When a sheet of HfZr3Se8 (P-3m1) (3 layers) is calculated with HSE06@PBE, the electron affinity (EA) is 4.9 eV.
We ran PBE+D3(BJ)+SOC on SrLa2In (Fm-3m) (remark: doubtful: it includes the strain energy of another functional's geometry) and found that its E_form is -0.1 eV per atom.
When the (001) facet of NaCl-type barium selenide (9.8 Å thick film) is calculated with PBEsol+SOC, the ionization potential (IP) is 4.1 eV. Experiment gives BaSe (cubic, Fm-3m) an ionisation energy of 4.7 eV (298 K, photoelectric threshold).
We ran r2SCAN on Si2CGe (P3m1) and found that its cell volume per atom is 15 Å^3/atom.